trigonal Hg3Al3S3I2Br (P31m)
functional: optB88-vdW
bulk modulus B0: 21 GPa